First-principles data

Task: estimate the rVV10 result for a (001) slab of iron diantimonide (roughly 8 angstroms thick).
Answer: density of states within about 0.2 eV of the Fermi level 0.959 states/eV per atom, spin polarisation near the Fermi level -33.29 % and largest spin moment on one atom 2.232 μB

Q: What does HSE06@PBE give for the (001) surface plane of hafnium germanate in I4₁/a, No. 88 (thickness t = 5.3 Å)?
A: The calculated smallest direct gap is 5.337 eV.